Within B2GP-PLYP-D3(BJ)//ωB97X-D3(BJ), the gas-phase DEA reaction SiHBrI + e⁻ → SiHBr + I⁻ (remark: not checked against measurements) is found to have a thermochemical threshold energy at 0 K of -0.95 eV.